First-principles data

Within r2SCAN, Th diffusion along the Σ5 (001) twist GB in fcc Ir (remark: this method missed its lab check) is found to have a migration energy of the Th–vacancy pair on Ir sites along [310] of 4.48 eV and a migration energy of the Th–vacancy pair on Ir sites along [-130] of 4.48 eV. the Ir(CO)3 + SiH3Cl abstraction channel of the gas-phase IrCl(CO)3 + SiH3 reaction was studied in ωB97X-D3(BJ), where its activation entropy at 298 K and 1 bar relative to the separated reactants on the doublet surface equals -159.0 J/(mol K) and its ZPVE term in the enthalpy barrier for the doublet channel with respect to infinitely separated reactants equals 8.7 kJ mol⁻¹.